Calculated properties

r2SCAN predicts that rhombohedral lead tin cadmium selenide PbSnCd2Se4 [R3m, No. 160] (in the unit cell of PbSnZn2Se4) has a density of states within about 0.2 eV of the Fermi level of 0.028 states/eV per atom.

HLE17 gives rhombohedral CaSbO3 [R-3, No. 148] (in the unit cell of CaBiO3) a median energy of the optical transitions of 5.500 eV.

PBEsol+D3(BJ) gives hexagonal intermetallic SrGa2 [P6/mmm, No. 191] (+1.5% [1-100] uniaxial strain) a volume of 24.4 Å³ per atom.

TPSS predicts that tetragonal LuB2C2 [P4/mbm, No. 127] has a density of states within about 0.2 eV of the Fermi level of 0.158 states/eV per atom.

PBEsol predicts that tetragonal K2HgSiSe4 [I-42m, No. 121] has an elastic Debye temperature of 169.4 K.

HSE06 predicts that hexagonal scandium phosphide ScP [P-6m2, No. 187] (-1.5% [11-20] uniaxial strain) has a theoretical band gap of 0.00 eV. Measurements on unstrained ScP (Fm-3m) find a band gap of 1.1 eV.

GW (G0W0 from r2SCAN) gives trigonal strontium yttrium molybdenum oxide Sr3Y2MoO9 [P-3m1, No. 164] a theoretical band gap of 3.55 eV.

PBEsol gives orthorhombic intermetallic Au6AgAl2 [Fmmm, No. 69] a density of 15.04 g/cm³, a mean distance to the nearest neighbour of 2.678 Å, a lattice constant a of 4.455 Å, a lattice constant b of 9.965 Å, a lattice constant c of 13.37 Å and a mean distance from the Au site to its first shell of neighbours of 2.937 Å.

GW (G0W0 from r2SCAN) predicts that orthorhombic lithium bismuth antimonide Li9BiSb2 [Immm, No. 71] ((001) plane strained biaxially by +1.5%, remaining dimensions unchanged) (remark: doubtful: the k-mesh, or the interpolation on it, may be too coarse) has a theoretical band gap of 1.03 eV.

PBEsol predicts that monoclinic silver titanium sulfide Ag2TiS3 [Cc, No. 9] has a volume of 21.6 Å³ per atom.

rMS-RPBEl predicts that tetragonal uranium platinum phosphide UPtP2 [P4/nmm, No. 129] has a theoretical band gap of 0.00 eV.

PET-OMAD-S (machine-learned potential) gives SnTiS3Te [P3m1] (remark: doubtful: it includes the strain energy of another functional's geometry) a formation energy of -0.72 eV per atom.

PBEsol predicts that tetragonal intermetallic TaAg8 [I4/mmm, No. 139] (biaxial ε∥ = -1.6%, (001) plane) has a lattice constant a of 8.684 Å, a lattice constant c of 3.977 Å, a density of 11.56 g/cm³, a mean distance to the nearest neighbour of 2.841 Å, a shortest distance from Ag to its first shell of neighbours of 2.835 Å and a longest distance from Ag to its first shell of neighbours of 2.922 Å.

r2SCAN predicts that orthorhombic intermetallic Cu2InBi [Pmm2, No. 25] has a formation energy of 0.28 eV per atom.

PBEsol predicts that rhombohedral Mg2ZrGeO6 [R3, No. 146] (remark: doubtful: two programs disagree under PBEsol; without LO-TO splitting) has a highest zone-center phonon frequency of 738 cm⁻¹.

r2SCAN+rVV10 predicts that AlBNSb [P3m1] (at 2 GPa) has a density of states within about 0.4 eV of the Fermi level of 0.145 states/eV per atom.

HSE06 gives trigonal intermetallic RuCu3Al6 [P3m1, No. 156] a lowest optical phonon at the zone centre (negative if imaginary) of 87.27 cm⁻¹.

HSE06 gives NaGeBi [P63mc] (remark: doubtful: it includes the strain energy of another functional's geometry) a formation energy of -0.11 eV per atom.

r2SCAN gives rhombohedral Pb4SnS2Se3 [R-3m, No. 166] (remark: doubtful) a mean electron effective mass of 0.14 electron masses.

SevenNet-l3i5 (machine-learned potential) gives tetragonal intermetallic WCo4Al3 [I4/mmm, No. 139] a bulk modulus of 201 GPa.

HSE06 predicts that hexagonal ordered Si0.5Ge0.5 [P-6m2, No. 187] (biaxial ε∥ = +1.5%, (10-10) plane) has a lowest optical phonon at the zone centre (negative if imaginary) of 68.38 cm⁻¹.

r2SCAN gives Li3N [P6/mmm] (+2% biaxial strain in the (0001) plane, other dimensions held) an energy relative to the unstrained cell of 4.147 meV/atom and a mean in-plane stress, positive in tension of 2.929 GPa.

r2SCAN gives NaTaF6 [Fm-3m] (+3% biaxial strain in the (111) plane) a theoretical band gap of 6.99 eV.

BEEF-vdW predicts that triclinic SnCdGe2As4 [P1, No. 1] (remark: doubtful: it includes the strain energy of another functional's geometry) has a formation energy of 0.04 eV per atom.

r2SCAN gives hexagonal potassium scandium oxide KScO2 [P63/mmc, No. 194] (P = 10 GPa) an elastic constant C33 of 272.5 GPa, an elastic constant C44 of 67.36 GPa, a Poisson's ratio (Hill average) of 0.268, a longitudinal speed of sound in a polycrystal of 8.326 km/s, a transverse speed of sound in a polycrystal of 4.686 km/s and an elastic Debye temperature of 665.3 K.

PBEsol predicts that rhombohedral cesium technetium fluoride CsTcF6 [R-3m, No. 166] (biaxial ε∥ = +1.5%, (0001) plane) (remark: doubtful: the average over energy may be far from the value at the Fermi level itself, and can even change the other way) has a density of states within about 0.2 eV of the Fermi level of 1.950 states/eV per atom.

PBEsol+D3 predicts that tetragonal LuAsO4 [P4/nbm, No. 125] (remark: doubtful: it includes the strain energy of another functional's geometry) has a formation energy of -2.46 eV per atom.

PBEsol gives rhombohedral palladium zinc oxide PdZnO2 [R-3m, No. 166] a density of states within about 0.2 eV of the Fermi level of 0.671 states/eV per atom and a mean Fermi velocity of 3.789 10⁵ m/s.

optPBE-vdW predicts that rhombohedral ordered Sn0.6Si0.4 [R-3m, No. 166] (P = 0.5 GPa) has a volume of 29.6 Å³ per atom.

PBEsol predicts that trigonal ordered Zn2Sn0.5Si0.5O4 [P3m1, No. 156] has a theoretical band gap of 1.35 eV.

r2SCAN+rVV10 gives Pb4Sb6S13 [P1] (at 1 GPa) a longest distance from Sb to its first shell of neighbours of 3.367 Å and a change in volume of -2.651 %.

r2SCAN predicts that BaZnO2 [P3121] (-1.6% biaxial strain in the (10-10) plane) has a hole mass (harmonic mean over directions) of 2.455 m_e, an energy relative to the unstrained cell of 3.728 meV/atom and a mean in-plane stress, positive in tension of -2.039 GPa.